Computed values

At the HSE level, a V_S (q = 0) center (site 2 of 4) in Rb₂AgPS₄ in P-1, No. 2 (vs. pure elements, 32 atoms/cell) (remark: doubtful: it includes the strain energy of another functional's geometry) shows a defect formation energy of 1.54 eV.